1. the reaction Al(iPr-amd)Cl2* → AlCl2* + iPr-amd* on Al/Co-terminated CoAl(110), iPr-amd: N,N'-diisopropylacetamidinate: harmonic transition-state theory on r2SCAN+rVV10//rev-vdW-DF2 (remark: the same calculation in rev-vdW-DF2 missed its lab check on barriers; the program warned about an electronic state; the slab's lower magnetic state isn't used) log10 of the forward rate constant in s⁻¹ (200 °C) 10.8, log10 of the forward rate constant in s⁻¹ (300 °C) 11.2, log10 of the forward rate constant in s⁻¹ (400 °C) 11.4
2. AlH(CH3)I* → Al(CH3)I* + H* on Al/Sc-terminated Al3Sc(111): harmonic transition-state theory on rev-vdW-DF2 (remark: this method missed its lab check on barriers) log10 of the forward rate constant in s⁻¹ (200 °C) 13.0, log10 of the forward rate constant in s⁻¹ (300 °C) 13.0, log10 of the forward rate constant in s⁻¹ (400 °C) 13.1, log10 of the backward rate constant in s⁻¹ (300 °C, per site at unit coverages) 10.1, log10 of the reaction probability per collision from the gas (300 °C) 0.0
3. OSiO* → SiO* + O* on Ni/Si-terminated NiSi(111): harmonic transition-state theory on optB88-vdW//rev-vdW-DF2 (remark: the same calculation in rev-vdW-DF2 missed its lab check on barriers; the barrier may be too low, as DFT didn't follow the whole path) log10 of the forward rate constant in s⁻¹ (200 °C) 8.0, log10 of the forward rate constant in s⁻¹ (300 °C) 8.8, log10 of the forward rate constant in s⁻¹ (400 °C) 9.4, log10 of the backward rate constant in s⁻¹ (300 °C, per site at unit coverages) 9.0
4. reaction MoCp(CO)2(NO)* → MoCp(CO)2* + NO* on Mo(110): harmonic transition-state theory on r2SCAN+rVV10//rev-vdW-DF2 (remark: the same calculation in rev-vdW-DF2 missed its lab check on barriers; an earlier saddle may be higher; it probably has a faster way to split) log10 of the forward rate constant in s⁻¹ (200 °C) 7.4, log10 of the forward rate constant in s⁻¹ (300 °C) 8.4, log10 of the forward rate constant in s⁻¹ (400 °C) 9.0, log10 of the backward rate constant in s⁻¹ (300 °C, per site at unit coverages) 3.1, log10 of the reaction probability per collision from the gas (300 °C) 0.0
5. dissociation of adsorbed AlH(N(CH3)2) into adsorbed AlH and adsorbed N(CH3)2 on Al-terminated RuAl(100): harmonic transition-state theory on RPBE//rev-vdW-DF2 log10 of the forward rate constant in s⁻¹ (200 °C) 3.5, log10 of the forward rate constant in s⁻¹ (300 °C) 5.4, log10 of the forward rate constant in s⁻¹ (400 °C) 6.7, log10 of the backward rate constant in s⁻¹ (300 °C, per site at unit coverages) 9.4
6. the reaction SiCl3OC(CH3)(CHC(CH3)(O))* → acac* + SiCl3* on Si-terminated CoSi2(111), acac: acetylacetonate: harmonic transition-state theory on RPBE//rev-vdW-DF2 (remark: a lower, chelated state may have been missed; DFT didn't follow the whole path; the reactant is unbound in this method, so this means little) log10 of the forward rate constant in s⁻¹ (200 °C) -4.3, log10 of the forward rate constant in s⁻¹ (300 °C) -1.3, log10 of the forward rate constant in s⁻¹ (400 °C) 0.8
7. the reaction cyclo[CH2CH2CH2CH2CH2CH]* → cyclo[CH2CH2CH2CH2CHCH]* + H* on Si-terminated C49-TiSi2(021) (axes a < c < b): harmonic transition-state theory on r2SCAN+rVV10//rev-vdW-DF2 (remark: the same calculation in rev-vdW-DF2 missed its lab check on barriers) log10 of the forward rate constant in s⁻¹ (200 °C) -0.7, log10 of the forward rate constant in s⁻¹ (300 °C) 1.7, log10 of the forward rate constant in s⁻¹ (400 °C) 3.5, log10 of the backward rate constant in s⁻¹ (300 °C, per site at unit coverages) 2.3
8. elementary step CH2CC* + * → CHCC* + H* on Ir(211): harmonic transition-state theory on rev-vdW-DF2 (remark: this method missed its lab check on barriers) log10 of the forward rate constant in s⁻¹ (200 °C) 2.6, log10 of the forward rate constant in s⁻¹ (300 °C) 4.5, log10 of the forward rate constant in s⁻¹ (400 °C) 5.9, log10 of the backward rate constant in s⁻¹ (300 °C, per site at unit coverages) 5.6